Simulation summary

Co₅Ni₆Al [Pmmm, no. 47], double counting: fixed, bands: r2scan, kelvin: 600 | r2SCAN+DMFT at 600 K with a fixed double counting | magnetic-ion PDOS normalized to the total DOS at the poorer DMFT gap edge (0 when the gap is absent or determined by a wide band) 0.00 %
V5Fe10Ga4Ge [I4/m], double counting: fixed, bands: pbesol, kelvin: 600 | PBEsol+DMFT at 600 K with a fixed double counting | magnetic-ion PDOS normalized to the total DOS at the poorer DMFT gap edge (0 when the gap is absent or determined by a wide band) 0.00 % | mean persistent Fe moment (DMFT) 0.32 μ_B
NbFe₂ [Fd-3m, no. 227], j: 0.41, double counting: fixed, bands: pbesol, kelvin: 600 | PBEsol+DMFT at 600 K with J = 0.41 eV and a fixed double counting | magnetic-ion PDOS normalized to the total DOS at the poorer DMFT gap edge (0 when the gap is absent or determined by a wide band) 0.00 %
Ti6AsSe8 [R-3], double counting: fixed, bands: r2scan, kelvin: 600 | r2SCAN+DMFT at 600 K with a fixed double counting | magnetic-ion PDOS normalized to the total DOS at the poorer DMFT gap edge (0 when the gap is absent or determined by a wide band) 0.00 %
CoRhBi [Cmcm, no. 63], double counting: fixed, bands: r2scan, kelvin: 600 | r2SCAN+DMFT at 600 K with a fixed double counting | magnetic-ion PDOS normalized to the total DOS at the poorer DMFT gap edge (0 when the gap is absent or determined by a wide band) 0.00 %
MnIrSi [Pnma, no. 62] | r2SCAN+DMFT at 600 K with a fixed double counting | magnetic-ion PDOS normalized to the total DOS at the poorer DMFT gap edge (0 when the gap is absent or determined by a wide band) 0.00 % | mean persistent Mn moment (DMFT) 3.27 μ_B
Fe₂CoCu [Fm-3m, no. 225], double counting: fixed, bands: pbesol, kelvin: 600 | PBEsol+DMFT at 600 K with a fixed double counting | magnetic-ion PDOS normalized to the total DOS at the poorer DMFT gap edge (0 when the gap is absent or determined by a wide band) 0.00 % | mean persistent Fe moment (DMFT) 2.36 μ_B
Ta₇MnC₈ [Fm-3m, no. 225], j: 1.05, double counting: fixed, bands: r2scan, kelvin: 600 | r2SCAN+DMFT at 600 K with J = 1.05 eV and a fixed double counting | magnetic-ion PDOS normalized to the total DOS at the poorer DMFT gap edge (0 when the gap is absent or determined by a wide band) 0.00 %
Co₄Ni₄Pd [I4/mmm, no. 139], j: 0.44, double counting: fixed, bands: r2scan, kelvin: 300 | r2SCAN+DMFT at 300 K with J = 0.44 eV and a fixed double counting | magnetic-ion PDOS normalized to the total DOS at the poorer DMFT gap edge (0 when the gap is absent or determined by a wide band) 0.00 %
CaFe3Sn4 [Fmmm], double counting: fixed, bands: r2scan, kelvin: 600 | r2SCAN+DMFT at 600 K with a fixed double counting | magnetic-ion PDOS normalized to the total DOS at the poorer DMFT gap edge (0 when the gap is absent or determined by a wide band) 0.00 %
ScMnSi [Pnma, no. 62], double counting: fixed, kelvin: 600 | r2SCAN+DMFT at 600 K with a fixed double counting | magnetic-ion PDOS normalized to the total DOS at the poorer DMFT gap edge (0 when the gap is absent or determined by a wide band) 0.00 %
Fe₂PdSb₆ [P2₁, no. 4], double counting: fixed, bands: r2scan, kelvin: 400 | r2SCAN+DMFT at 400 K with a fixed double counting | magnetic-ion PDOS normalized to the total DOS at the poorer DMFT gap edge (0 when the gap is absent or determined by a wide band) 0.00 %
CrNb₁₁O₁₂ [I4/mmm, no. 139], double counting: fixed, bands: r2scan, kelvin: 600 | r2SCAN+DMFT at 600 K with a fixed double counting | magnetic-ion PDOS normalized to the total DOS at the poorer DMFT gap edge (0 when the gap is absent or determined by a wide band) 0.00 %
MnNbMo₆S₁₆ [P-6m2, no. 187], double counting: fixed, bands: r2scan, kelvin: 600 | r2SCAN+DMFT at 600 K with a fixed double counting | magnetic-ion PDOS normalized to the total DOS at the poorer DMFT gap edge (0 when the gap is absent or determined by a wide band) 0.00 %
Mn₂Co₄SiAs [P4/mmm, no. 123], double counting: fixed, kelvin: 600 | r2SCAN+DMFT at 600 K with a fixed double counting | magnetic-ion PDOS normalized to the total DOS at the poorer DMFT gap edge (0 when the gap is absent or determined by a wide band) 0.00 %
LuYMn₄ [I-4m2, no. 119], double counting: fixed, bands: pbesol, kelvin: 600 | PBEsol+DMFT at 600 K with a fixed double counting | magnetic-ion PDOS normalized to the total DOS at the poorer DMFT gap edge (0 when the gap is absent or determined by a wide band) 0.00 %